Computed values

crystal & symmetry & system & theory & remark & result \\
\hline
lanthanum cobalt zinc germanide La$_{2}$Co$_{4}$ZnGe$_{3}$ & P-4m2 & - & MACE-MPA-0 (machine-learned potential) & - & bulk modulus B$_{0}$ 104 GPa \\
lead silicide Pb$_{3}$Si$_{5}$ & I-42m & - & SevenNet-0 (machine-learned potential) & - & volume 28.6 Å3/atom \\
strontium cadmium sulfide SrCd$_{3}$S$_{4}$ & P4/mmm & - & DFT-r2SCAN & - & volume 22.2 Å3/atom \\
calcium magnesium phosphide CaMg$_{2}$P$_{2}$ & P-3m1 & - & PET-OMAD-S (machine-learned potential) & - & arithmetic mean of the Voigt and Reuss shear moduli 40.39 GPa; E$_{VRH}$ 97.74 GPa; elastic stiffness constant C$_{11}$ 115.6 GPa; elastic stiffness constant C$_{12}$ 39.60 GPa; elastic stiffness constant C$_{13}$ 28.65 GPa; elastic stiffness constant C$_{33}$ 87.56 GPa \\
hafnium disulfide & Fd-3m & - & DFT-PBEsol & - & arithmetic mean of the Voigt and Reuss shear moduli 31.51 GPa; E$_{VRH}$ 76.99 GPa; elastic stiffness constant C$_{11}$ 75.86 GPa; elastic stiffness constant C$_{12}$ 31.23 GPa; elastic stiffness constant C$_{44}$ 39.70 GPa; maximum phonon frequency at Γ (simulation cell) 330.1 cm⁻¹ \\
Ba2 O2 Se1 Te1 Zn2 & P3m1 & - & DFT-PBEsol & doubtful & one-third of the trace of the high-frequency dielectric tensor 5.974; κ$_{l}$,avg (300 K) 3.077 W/m-K; lattice contribution to the thermal conductivity normal to the c axis at room temperature 3.751 W/m-K; c-axis lattice thermal conductivity at room temperature 1.730 W/m-K; mean phonon thermal conductivity κ$_{ph}$ at room temperature, excluding phonon-isotope scattering 3.111 W/m-K; directionally averaged long-wavelength refractive index 2.444 \\
HgAl2Te4 & I-4 & - & PET-OMAD-S (machine-learned potential) & - & bulk modulus B$_{0}$ 29 GPa \\
Cd1 Hg5 S4 Te2 & P3m1 & - & SOGGA & - & frequency of the lowest Γ-point optical mode (negative values denote imaginary frequencies) 13.21 cm⁻¹ \\
FeNiCu$_{2}$ intermetallic & P4mm & - & DFT-HSE06 & - & volume 12.0 Å3/atom \\
CsNaOsO4 & I-4 & -1.5% biaxial strain in the (100) plane & DFT-r2SCAN & - & ε(0) 4.4 \\
Co$_{2}$Pd$_{5}$Pt intermetallic & I4/mmm & - & PET-OMat-S (machine-learned potential) & - & bulk modulus B$_{0}$ 160 GPa \\
lanthanum cadmium silicide La$_{2}$CdSi$_{2}$ & Immm & - & DFT-PBEsol & - & frequency of the lowest Γ-point optical mode (negative values denote imaginary frequencies) 79.74 cm⁻¹; dimensionless electron–phonon coupling λ$_{el}$-ph 0.995; mean free path of electrons at room temperature 2.229 nm \\